Computed values

compound; symmetry; system; functional; result
ordered Y4Ge2.5Sn0.5; I-4, #82; -; LDA; electronic density of states near the Fermi level (within about 0.4 eV) 0.442 states/eV per atom
HgMnO3; R-3, #148; neutral point defect Mn_Hg, 30 atoms/cell; LDA+U; "calculated widest DOS gap near the Fermi level E_F 1.382 eV; calculated HOMO-LUMO gap 1.382 eV"
Ni2Ge3O8; C2/m, #12; (100) surface, 14.1-Å-thick slab; r2SCAN+rVV10; VBM depth below vacuum 5.6 eV
NbPtCu; P-6m2, #187; -; HSE06; electronic density of states near the Fermi level (within about 0.4 eV) 0.517 states/eV per atom
Au4InSn2; Pbam, #55; -; r2SCAN; E_form -0.1 eV/atom
NbW2; Cmmm, #65; (100) surface, 9.5-Å-thick slab; SOGGA; work function 4.2 eV
V6Ga2CN; C2/m, #12; -; r2SCAN; calculated E_g 0.0 eV
InAl4P2Sb3; Cm; -; HSE06; mean interatomic distance between phosphorus and its 4 nearest neighbouring atoms 2.435 Å